| formula | space group | system | method | remark | result |
|---|---|---|---|---|---|
| *CH2C → *CHC + *H on the Al/Ru-terminated RuAl(110) facet | - | - | r2SCAN+rVV10//rev-vdW-DF2 | not checked against measurements; the slab's lower magnetic state isn't used | reaction energy relative to isolated adsorbed species, without coadsorbate interactions -0.23 eV |
| tetragonal TiAl3 | I4/mmm | cleavage on the (101) plane, D022 structure, cut plane spacing 0.87 Å, both fracture faces Al-terminated | DFT-r2SCAN | r2SCAN probably overstates the clean faces' magnetism | maximum atomic moment m_max at a rigid cleavage opening of 1.4 Å 0.58 μB; maximum atomic moment m_max at a rigid cleavage opening of 1.9 Å 0.71 μB; maximum atomic moment m_max at a rigid cleavage opening of 2.6 Å 0.75 μB; maximum atomic moment m_max at a rigid cleavage opening of 3.6 Å 0.75 μB; max. atomic magnetic moment (rigid cleavage, fully separated) 0.76 μB |
| a-InGaZnO4 at a low density of 4.75 g/cm³ | - | O atom (neighbours Zn at 1.91 Å (which has 4 O), In at 2.07 Å (4 O), In at 2.20 Å (5 O); 2.87 Å from the defect) at an O vacancy (charge 0; the missing O was bonded to 3 In; nearest metals In at 1.8 Å, In at 1.9 Å, In at 2.3 Å, Ga at 3.2 Å and Zn at 3.6 Å) | LAK with a full core hole on r2SCAN geometries | such values missed their lab check; a learned potential made the glass | shift in the O K-edge absorption threshold with respect to the same atom without the defect -0.65 eV; O K-edge absorption centroid shift relative to the same atom without the defect 0.01 eV |
| GaF3 (01-12) with one GaF3 unit added | - | ligand transfer F* + SiCl4 → Cl* + SiFCl3, which hands Cl to the added Ga atom (originally bonded to 6 F), 2.01 nm² supercell | transition-state theory on HSE06-D3(BJ)//r2SCAN+rVV10 | r2SCAN+rVV10 missed its lab check on barriers; the barrier may be largely the molecule's release from another site | log10 of the gas-surface reaction rate per open site in s⁻¹ at 1 Torr and 150 °C, gas phase as the initial state -1.0; log10 of the gas-surface reaction rate per open site in s⁻¹ at 1 Torr and 250 °C, gas phase as the initial state -0.6; log10 of the gas-surface reaction rate per open site in s⁻¹ at 1 Torr and 350 °C, gas phase as the initial state -0.2; common logarithm of the elementary-step rate constant in s⁻¹ at 150 °C, referenced to the adsorbed state 4.0; common logarithm of the elementary-step rate constant in s⁻¹ at 250 °C, referenced to the adsorbed state 5.6; common logarithm of the elementary-step rate constant in s⁻¹ at 350 °C, referenced to the adsorbed state 6.7 |
| wet-chemical oxidation of the Ge–Ge bond in the germanium model GeH2(GeH3)-GeH3 with aqueous H2O2 as the oxidant | - | etchant conc. 1 M, single-step oxidation, 4 added explicit H₂O | ωB97M-V/SMD//B3LYP-D4 | this method missed its lab check | ΔG_RC relative to isolated reactants (T = 25 °C) 25.7 kJ mol⁻¹; transition-state Gibbs free energy relative to separated reactants, formation of 2 Ge-O bonds with Ge-Ge and O-O cleavage at 25 °C 166.3 kJ mol⁻¹; free energy of the product complex with respect to the isolated reactants at 25 °C -329.5 kJ mol⁻¹ |
| one O atom on free-standing monolayer h-BN with a four-atom hole (one N and its three neighbours) whose 6 rim atoms are replaced by O | - | at its landing spot on the sheet | r2SCAN+rVV10 | - | highest harmonic vibrational frequency of the guest (sheet fixed) 758 cm-1; 2nd highest harmonic normal-mode frequency of the guest with all host atoms fixed 677 cm-1; 3rd highest harmonic vibrational frequency of the guest (sheet fixed) 406 cm-1 |
| Ge (Fd-3m) with S on 0.781% of the Ge sites (3.4×10²⁰ cm⁻³) | - | periodic array of neutral dopants, at the undoped r2SCAN lattice, no spin-orbit coupling, conduction band edge taken at L | HSE06 on r2SCAN geometries | not checked against measurements; its carriers are neither clearly free nor bound | VBM shift upon doping, with host-core alignment -0.059 eV; retained spectral weight at the valence band maximum (VBM) 96 %; S share of the VB edge 0.7 %; ΔE_C on doping (host-core aligned) -0.019 eV; Bloch spectral weight of the CB edge 89 %; CBM weight on S 0.7 % |
| hydroxylated m-HfO2(-111) with 2.3 terminal OH, 2.3 bridging OH and 2.3 H2O per nm² | - | O atom (bonded to Ru; one of 2 alike) of intact adsorbed RuO4, θ = 0.76 nm⁻² | r2SCAN ΔSCF on r2SCAN+rVV10 geometries | its lab check passed, but had no case like this; a bond of the surface opens; less sure, as electrons probably drifted into a level that the hole pulls down | O 1s binding energy (referenced to the vacuum level of the adsorbate-free surface, calibrated to one measured line) 536.00 eV; oxygen 1s core-electron binding energy shift (ΔCEBE) from the same level in the substrate 1.27 eV; O 1s final-state shift vs. the substrate line -1.28 eV |
| CH2OH adsorbed on (10-15)-oriented ruthenium after prior adsorption of 1.8 C₅H₅ groups per nm² | - | supercell area of 1.69 nm² | rev-vdW-DF2 | this method missed its lab check on clean surfaces | ΔE_f (vs. CH4(g), H2O(g), H2(g)) 0.71 eV |
| reactant complex (RC) for gas-phase formation of MoO(SiCl(OSiH3)2)Cl3 from MoOCl4 and SiH3OSiOSiH3 | - | singlet; second reactant: a molecular model of a twofold Si, which is a silylene; surface modeled: silica | ωB97X-D3(BJ) | - | S − ΣS(free reactants) at 298 K, 1 bar -151.8 J/(mol K); Hirshfeld charge of the first reactant fragment -0.11 e |
| oxidative addition reaction Mo(C6H6)(CO)2 + H2O → MoH(C6H6)(OH)(CO)2 in the gas phase | - | - | r2SCAN-D4//ωB97X-D3(BJ) | the same calculation in ωB97M-V missed its lab check on activation energies | singlet TS enthalpy relative to isolated reactants (T = 298 K) 4.5 kJ mol⁻¹ |
| Ga2O3 with an amorphous structure | - | Ga atom (bonded to 4 O; to 5 O without the defect; 2.22 Å from the defect) at an O vacancy holding one H (charge +1; as H on metal; the missing O was bonded to 3 Ga; nearest metals Ga at 1.9 Å, Ga at 2.2 Å, Ga at 2.2 Å, Ga at 3.2 Å and Ga at 3.4 Å) | HSE06 on r2SCAN geometries | such values missed their lab check; a learned potential made the glass | C_Q(⁷¹Ga) 53.6 MHz |